Simulation summary

Q: What does r²SCAN give for TlCrSe₂O₈ (C2/m)?
A: The net magnetization is 0.25 Bohr magnetons per atom.

Task: estimate the GGA-PBE result for Co2Ni2GeSi (P-6m2) (on the lattice of Ir2Ni2GeSi).
Answer: net magnetization 0.31 Bohr magnetons per atom

Q: What does HSEsol give for Cs₂NiO₂ (I4/mmm) (under biaxial strain of -2.4% in the (001) plane)?
A: The net magnetization is 0.40 Bohr magnetons per atom.

Q: What does PBE+D3 give for CuZnCl₄ (P4̄m2)?
A: The net magnetization is 0.16 Bohr magnetons per atom.

Task: estimate the GGA-PBE result for L12 Pt3Ni (Pm-3m) (remark: doubtful).
Answer: net magnetization 0.31 Bohr magnetons per atom

Q: What does WC give for RhCo (Pm3̄m)?
A: The net magnetization is 1.59 Bohr magnetons per atom.

Task: estimate the r²SCAN result for HMnO₂ (Cmcm) (same cell size and shape as HCoO₂).
Answer: net magnetization 1.00 Bohr magnetons per atom

Task: estimate the mBJ result for Ca2NiWO6 (I4/m) (on the lattice of Sr2NiWO6).
Answer: net magnetization 0.20 Bohr magnetons per atom

Task: estimate the LDA result for NbWV₂S₈ (P6̄m2) (FM ordering).
Answer: net magnetization 0.00 Bohr magnetons per atom

Q: What does GGA-PBEsol give for MnNb₂O₆ (P4₂/mnm) (under uniaxial strain of +1.6% in the [110] direction)?
A: The net magnetization is 0.56 Bohr magnetons per atom.

Q: What does HSEsol give for a 2D slab of VSe₂?
A: The net magnetization is 0.37 Bohr magnetons per atom.

Q: What does GGA-PBE give for HfMoWTiO₈ (Pmmm) (under biaxial strain of +2% in the (100) plane)?
A: The net magnetization is 0.18 Bohr magnetons per atom.